First-principles data

* SrGaSiH [P3m1, trigonal], face: (0 0 1): r2SCAN, with faces that a learned potential relaxed and DFT didn't E_form of a 5 nm particle from MLFF-relaxed slabs not re-relaxed in DFT -0.365 eV per atom
* SrLaBiTe [P4/mmm, tetragonal], face: (0 0 1): r2SCAN+rVV10, with faces that a learned potential relaxed and DFT didn't E_form of a 5 nm particle from MLFF-relaxed slabs not re-relaxed in DFT -1.456 eV per atom